Computed values

B3LYP-D4/C-PCM with no outer waters run on [MnCl₂(OH)(H₂O)]⁻ in aqueous solution, tetrahedral, sextet finished: bond distance R(Mn–Cl) = 2.385 angstrom, Mn–OOH distance = 1.982 angstrom, Mn–OH₂ distance = 2.217 angstrom